{"compound": "Sr2La2Cr3MoO12", "space_group": "#12", "system": "start: HSE06", "method": "spin-polarised G0W0 from HSE06 (with r2SCAN+U's spin-orbit coupling added)", "G0W0(HSE06) quasiparticle gap including SOC [eV]": 1.74, "CBM spin splitting (G0W0+SOC, HSE06 starting point) [eV]": 0.74, "HSE06+G0W0+SOC energy of the lowest empty d level relative to the conduction band minimum [eV]": 0.00}
{"compound": "zirconium molybdenum phosphide (ZrMoP)", "space_group": "#129", "method": "DFT-r2SCAN", "crystal density [g/cm3]": 6.82, "energy above the convex hull of competing phases [meV atom⁻¹]": 329, "cohesive energy Ec [eV per atom]": 5.65, "density of states at the Fermi level [per eV per atom]": 0.48}
{"compound": "BaNi2Cu3", "space_group": "Cmcm", "method": "DFT-r2SCAN", "net magnetization [Bohr magnetons per atom]": 0.00}
{"compound": "Rh5Pt2 intermetallic", "space_group": "#139", "method": "DFT-r2SCAN", "calculated energy gap [eV]": 0.00}
{"compound": "scandium hafnium nitride (ScHf5N5)", "space_group": "#12", "method": "DFT-r2SCAN", "ΔEf [eV per atom]": -1.84}
{"compound": "silver scandium tungsten oxide (AgScW2O8)", "space_group": "#12", "method": "an independent-particle absorption spectrum (r2SCAN, shifted to HSE06's gap)", "calculated optical absorption edge minus bandgap [eV]": 0.36, "optical anisotropy Δn (589 nm)": 0.062, "refractive index n (λ = 589 nm)": 2.28}
{"compound": "Be2TeS", "space_group": "I-42d", "method": "PBEsol, with the gap widened to HSE06's", "electronic part of the relative permittivity after widening the bandgap to that of HSE06": 6.1, "static permittivity εs (HSE06-corrected band gap)": 7.7}
{"compound": "molybdenum boride (Mo3B4)", "space_group": "#71", "method": "DFT-r2SCAN", "phonon contribution to the resistivity at T = 300 K along the best-conducting axis [micro-ohm cm]": 20.37}
{"compound": "CdGa4Sb4Se", "space_group": "#8", "system": "(010) face", "method": "DFT-r2SCAN", "surface energy σ [J m⁻²]": 0.52}
{"compound": "weberite-type Ba2U2O7", "method": "r2SCAN+U", "r2SCAN+U BTE phonon MFP at 50% thermal conductivity accumulation at 300 K [nm]": 3.4, "Γ_4ph/Γ_total of heat-carrying phonons at 300 K (r2SCAN+U, BTE) [%]": 17.7}
{"compound": "Ag2CdGeTe2S2", "space_group": "#5", "method": "Boltzmann equation in r2SCAN", "r2SCAN BTE coherent share of κ_lat at 300 K [%]": 22.73, "ratio of the largest to the smallest principal lattice thermal conductivity at 300 K calculated with r2SCAN": 1.13, "r2SCAN phonon thermal conductivity κph in the direction of poorest heat conduction at 300 K [W m⁻¹ K⁻¹]": 0.47, "mean phonon Γ/ω (r2SCAN, 300 K) [%]": 7.7, "Tr(κL)/3 at 300 K from DFT (r2SCAN) and the Boltzmann transport equation [W m⁻¹ K⁻¹]": 0.50}
{"compound": "ErCu2Ga2 intermetallic", "space_group": "#129", "method": "DFT-r2SCAN", "ΔEf [eV per atom]": -0.47}
{"compound": "BiSb3Te6", "space_group": "#160", "method": "r2SCAN+rVV10", "MFP below which phonons contribute 50% of κ_lat at 300 K (r²SCAN, BTE) [nm]": 14.7, "isotopically pure average lattice thermal conductivity at 300 K (r2SCAN, BTE) [W m⁻¹ K⁻¹]": 1.25, "four-phonon scattering fraction for heat-carrying modes at 300 K from the Boltzmann transport equation with r2SCAN [%]": 9.0}
{"compound": "niobium iridium germanide (NbIrGe)", "space_group": "#62", "method": "DFT-PBEsol", "crystal density [g/cm3]": 12.89, "energy above the convex hull of competing phases [meV atom⁻¹]": 34, "density of states at the Fermi level [per eV per atom]": 0.23}
{"compound": "La2Al7 intermetallic", "space_group": "#12", "system": "(20-1) face", "method": "DFT-r2SCAN", "work function [eV]": 3.84}
{"compound": "ZnPtF6", "space_group": "R-3", "method": "DFT-r2SCAN", "bulk modulus [GPa]": 42}
{"compound": "rubidium mercury tin sulfide (Rb2HgSnS4)", "space_group": "#5", "method": "DD-RSH-CAM with spin-orbit coupling", "calculated energy gap [eV]": 3.70}
{"compound": "La6Pd13Zn4 intermetallic", "space_group": "#229", "method": "isotropic Eliashberg theory in r2SCAN", "superconducting critical temperature Tc (isotropic Migdal–Eliashberg, r2SCAN, with any spin–orbit coupling correction) [K]": 0.0}
{"compound": "magnesium zirconium carbide (MgZr4C3)", "space_group": "#166", "method": "DFT-r2SCAN", "cell volume per atom [A^3/atom]": 16.0}
{"compound": "KSrNb2O6F", "space_group": "#71", "method": "DFT-r2SCAN", "modulus of rigidity [GPa]": 41, "elastic modulus (E) [GPa]": 106}
{"compound": "PtSiSb", "space_group": "Pbca", "method": "HSE06 with spin-orbit coupling where it matters, at 300 K", "electron density-of-states effective mass (HSE06) [m_0]": 1.13}
{"compound": "TiTa6W5", "space_group": "Amm2", "method": "DFT-r2SCAN", "ΔEf [eV per atom]": -0.05}
{"compound": "Ti8C2N3", "space_group": "#12", "method": "DFT-r2SCAN", "clean-limit London penetration depth (r2SCAN, with any spin-orbit correction) [nm]": 79, "ξ0 (clean limit, r2SCAN + any SOC correction) [nm]": 1171, "λ⟨ω²⟩ (r2SCAN, with any SOC correction) [meV²]": 626, "ωln [meV]": 33.5}
{"compound": "Sc2Fe3Al intermetallic", "space_group": "#166", "method": "DFT-r2SCAN", "largest local moment [Bohr magnetons]": 2.43, "magnetization [T]": 0.00, "magnitude of the spin polarisation of the Fermi-level density of states [%]": 0.00, "lowest energy among non-FM spin configurations, referenced to FM [meV per magnetic atom]": -26}